Simulation summary

Formula; Case; Theory; Remark; Result
monoclinic (P21/c) Hf0.5Zr0.5O2 with Sb on 18.8% of the cation sites and compensating vacancies on 4.69% of the O sites; stress-free, one quasi-random Hf13Zr13Sb6O61 cell; HSE06; not checked against measurements; calculated E_g (counting any defect levels) 3.0 eV
perovskite BaTiO3 with 1 Y for Ti and 1 F for O in 8 formula units; lowest arrangement found, stress-free, space group P1; DD-PBE0 on r2SCAN+rVV10 geometries; not checked against measurements; calculated E_g 4.1 eV
layered hexagonal (held flat) GaN with Y on 8.33% of the cation sites; clamped to the wurtzite phase's (0001) plane at 0% biaxial strain, one quasi-random Ga44Y4N48 cell; HSE06 on r2SCAN+rVV10 geometries; this method missed its lab check; calculated E_g (counting any defect levels) 3.1 eV
zinc-doped tetragonal Hf0.5Zr0.5O2 (space group P42/nmc) with Zn on 6.25% of its cation sites and compensating vacancies on 3.12% of its O sites; no applied stress, one SQS realization with cell contents Hf15Zr15Zn2O62; HSE06; not checked against measurements; calculated E_g (counting any defect levels) 5.7 eV
h-BN-like Al0.75Sc0.25N with 12.5% Ti and 4.17% compensating vacancies on the cation sublattice, constrained to be planar; no applied stress, one SQS realization with cell contents Al28Sc12Ti6N48; r2SCAN+rVV10; the same calculation in HSE06 missed its lab check; calculated E_g (counting any defect levels) 1.6 eV
wurtzite GaN with Zn on 25% of the cation sites and Hf on 25% of the cation sites; stress-free, one quasi-random Ga24Zn12Hf12N48 cell; HSE06 on r2SCAN+rVV10 geometries; this method missed its lab check; calculated E_g (counting any defect levels) 2.5 eV
α-In2Se3/α-In2Se3 bilayer (top layer fourfold side down, bottom layer fourfold side up, stacking AcBbA BcCaB); under 2 GPa of vertical compressive stress, atomic planes lettered upward, capitals mark anions; r2SCAN+rVV10; "not checked against measurements; a layer's own planes slip at some shifts, so it may keep its form only by symmetry"; calculated E_g 0.9 eV
Ce-substituted Pca2₁ Hf0.5Zr0.5O2, 6.25% of cation sites; (111) film, -3% biaxial strain, one Hf15Zr15Ce2O64 SQS, lowest-barrier unconstrained switching path found, 32 f.u.; HSE06 on r2SCAN+rVV10 geometries; -; calculated E_g (at the transition state) 4.0 eV